(001) superlattice composed of the perovskites BaTiO3 and BaZrO3, 2 and 2 cation planes in turn, stress-free, space group Pnc2; r²SCAN+rVV10 (remark: not checked against measurements); O contribution to the valence band maximum 0.99; CBM Ti fraction 0.75; CBM Zr fraction 0.15; CBM O fraction 0.08
RP Ca4Hf3O10, (001) layer biaxially strained by 0%, P21/c space group; r²SCAN+rVV10 (remark: not checked against measurements; the Ruddlesden-Popper cell can't hold tilts that may lower it); O contribution to the valence band maximum 0.93; Hf contribution to the valence band maximum 0.05; CBM Hf fraction 0.76; CBM Ca fraction 0.16; CBM O fraction 0.08
Ca-alloyed SrTiO3 perovskite with 4 Ca on the Sr sublattice per 8 formula units, one special quasirandom structure, (111) epitaxial film, biaxial misfit strain -2%, P1; r²SCAN+rVV10 (remark: not checked against measurements); O contribution to the valence band maximum 0.96; CBM Ti fraction 0.94
erbium- and fluorine-doped TiO2 anatase (1 Er in place of titanium and 1 F in place of oxygen in 16 formula units), most stable configuration found, stress-free, Pm symmetry; r²SCAN+rVV10 (remark: not checked against measurements; 4f levels left out); O contribution to the valence band maximum 0.95; CBM Ti fraction 0.97
perovskite SrHfO3 with 1 Bi and 1 K for Sr per 8 formula units, most stable configuration found, stress-free, Pm symmetry; r²SCAN+rVV10 (remark: not checked against measurements); O contribution to the valence band maximum 0.86; Bi contribution to the valence band maximum 0.10; CBM Hf fraction 0.81; CBM Sr fraction 0.09; CBM O fraction 0.07
BaZrO3 perovskite with 2 Bi on Ba sites and 1 barium vacancy per 8 f.u., lowest-energy arrangement identified, zero stress, space group P4mm; r²SCAN+rVV10 (remark: not checked against measurements); O contribution to the valence band maximum 0.98; CBM Bi fraction 0.41; CBM Zr fraction 0.39; CBM O fraction 0.16
rock-salt MgO with 2 Hf for Mg and 2 Mg vacancies per 16 formula units, lowest-energy arrangement identified, zero stress, space group C2/m; r²SCAN+rVV10 (remark: not checked against measurements); O contribution to the valence band maximum 0.96; CBM Hf fraction 0.77; CBM O fraction 0.21